Computed values

compound	space group	method	energy of mixing ΔE_mix (reference states: Rb₂YScSe₄ and Rb₂YScS₄, both in space group P2/m) [meV/atom]
Rb₂YScSe₂S₂	P2/m, no. 10	r2SCANh	4.905